Computed values

KNbO₃ with the perovskite structure, Cm phase under +2% (110) epitaxial strain by r2SCAN+rVV10 (remark: not checked against measurements; functionals give different space groups; one mode may be slightly unstable) → energy cost of straining the stress-free cell 37.5 meV per formula unit, ⟨σ∥⟩ (tension positive) 4.6 GPa